[HSE06] gallium monoxide (#44): calculated band gap = 2.68 eV
[HSE12s] boron monoselenide (#194): calculated band gap = 0.00 eV
[HSE06] C11b Cr2Al, P = 6 GPa: calculated band gap = 0.00 eV
[PBEsol+D3(BJ)] Al4CN2Se (#121): calculated band gap = 0.31 eV
[N12-SX] InAl2N2Sb (#156): calculated band gap = 0.00 eV
[GLLB-SC] Sn2GeSeTe2 (#156): calculated band gap = 0.64 eV
[WC] Ti2Al3Ir3 (#166): calculated band gap = 0.00 eV
[r2SCAN] AgSbO (#62): calculated band gap = 0.00 eV